DFT results

According to PBEsol on HSE06 geometries, an antimony-vacancy complex in c-silicon (charge -2, spin 1/2, about D3d symmetry, nucleus: Si with 4 Si at 2.34 to 2.37 Å, 2.34 Å from the atom with the most spin, mean of 12 alike) (remark: probably depends on the cell's size; sensitive to the k-mesh; the isotropic part lacks core polarization) has a ²⁹Si a_iso of 3.04 MHz and a ²⁹Si anisotropic HFCC A_aniso (A∥ = A_iso + 2A_aniso) of 0.22 MHz.